Computed values

orthorhombic ScAlPAs (Pmn21); PET-OMat-S (machine-learned potential); atomic volume 23.0 Å^3/atom
cubic V6PtSi (Pm-3), (001)-plane biaxial strain: -2.25%; PET-OMat-S (machine-learned potential); lowest optical phonon frequency at Γ (imaginary shown as negative) 129.6 cm⁻¹